{"compound": "orthorhombic Au8In2Ge", "space_group": "Immm", "method": "PET-MAD-S 1.6 (machine-learned potential)", "lowest ω_opt(Γ) (< 0 if imaginary) [1/cm]": 29.74}
{"compound": "monoclinic Sr2Nb2O7", "space_group": "C2/m", "method": "SevenNet-0 (machine-learned potential)", "lowest ω_opt(Γ) (< 0 if imaginary) [1/cm]": 85.01}